First-principles data

CdSnF<sub>6</sub> (Fm-3m) | DFT (PBEsol) (remark: without LO-TO splitting) | highest optical phonon frequency at Γ 618 cm-1
Ti<sub>6</sub>RuTe<sub>2</sub> (P-62m) | DFT (PBEsol) (remark: without LO-TO splitting) | highest optical phonon frequency at Γ 305 cm-1
In<sub>2</sub>Al<sub>3</sub>P<sub>5</sub> (I-4m2) | r2SCAN meta-GGA (remark: without LO-TO splitting) | highest optical phonon frequency at Γ 457 cm-1
Zr<sub>3</sub>S<sub>2</sub>Se<sub>4</sub> (R3), P = 1 GPa | HSE06+D3 (remark: without LO-TO splitting) | highest optical phonon frequency at Γ 317 cm-1
WAlS<sub>4</sub> (C2/m) | HSE06 hybrid DFT (remark: without LO-TO splitting) | highest optical phonon frequency at Γ 478 cm-1
Sr<sub>2</sub>TaNO<sub>3</sub> (Cmcm), biaxial ε<sub>∥</sub> = -2.4%, (010) plane | r2SCAN meta-GGA (remark: without LO-TO splitting) | highest optical phonon frequency at Γ 1014 cm-1
Mo<sub>4</sub>Si<sub>2</sub>CN (P-3m1) | DFT (PBEsol) (remark: without LO-TO splitting) | highest optical phonon frequency at Γ 609 cm-1
MnCo (Pmma), biaxial ε<sub>∥</sub> = +0.5%, (001) plane | HSEsol (remark: without LO-TO splitting) | highest optical phonon frequency at Γ 328 cm-1